Calculated properties

* trigonal B<sub>13</sub>C<sub>3</sub>N<sub>12</sub> (space group No. 164): r2SCANh magnetic moment 0.00 μB per atom
* monoclinic GeMgO<sub>6</sub>Y<sub>2</sub> (space group No. 14): HSE06, of the electrons alone, at long wavelengths birefringence 0.032, refractive index (RI) 1.938
* rhombohedral scandium titanium nitride Sc<sub>9</sub>Ti<sub>3</sub>N<sub>13</sub> (space group No. 146): HSE06 computed VBM–CBM gap 1.44 eV
* orthorhombic zirconium aluminum silicide Zr<sub>3</sub>Al<sub>2</sub>Si (space group No. 63): r2SCAN mass per unit volume 5.12 g/cc, energy relative to competing phases 36 meV atom⁻¹, E<sub>coh</sub> per atom 5.50 eV atom⁻¹, density of states at the Fermi level 0.55 per eV per atom
* trigonal praseodymium rhodium telluride Pr<sub>3</sub>RhTe<sub>4</sub> (space group No. 145): r2SCAN+rVV10 (remark: 4f moments left out) magnetic moment 0.00 μB per atom
* orthorhombic Pd-Al compound PdAl<sub>3</sub> (space group No. 63): PBEsol magnetic moment 0.00 μB per atom
* Zr2TeO6 (space group P21/c): r2SCAN shear modulus μ 44 GPa, Young's modulus of elasticity 116 GPa
* orthorhombic lanthanum scandium oxide LaSc<sub>2</sub>O<sub>4</sub>(001) surface (space group No. 63): r2SCAN specific surface energy 1.29 J m-2
* CuAu-I AlAs<sub>2</sub>In: DD-r2SCANH with spin-orbit coupling computed VBM–CBM gap 1.53 eV
* CdBe2S3 (space group Cmc21): r2SCAN bulk modulus B 83 GPa
* FeAl2Si (space group P63/mmc), neutral Fe vacancy, Fe-rich: r2SCAN formation enthalpy 2.76 eV
* V3O6(AsO4) (space group P-4m2): the RPA on parting layers (on PBEsol's orbitals, with r2SCAN+rVV10's spacing and relaxation) exfoliation energy in the random phase approximation 17.1 meV/Å^2